DFT results

1. MgCd2ZnTe2S2 in Cmm2, orthorhombic: DFT (LDA) harmonic mean of the directional hole effective masses 0.262 m_0